Simulation summary

With DD-PBE0 on HSE06 geometries, we obtain for N on O's site next to Zn on Sn's site in rutile SnO2 (P42/mnm) (charge +2, spin 1/2, about C1 symmetry, nucleus: Sn with 6 O at 2.03 to 2.21 Å, 3.06 Å from the atom with the most spin) (remark: the isotropic part lacks core polarization) an isotropic ¹¹⁹Sn hyperfine coupling constant A_iso of -239 MHz and an anisotropic ¹¹⁹Sn hyperfine coupling constant b (A∥ = a + 2b) of -12.9 MHz.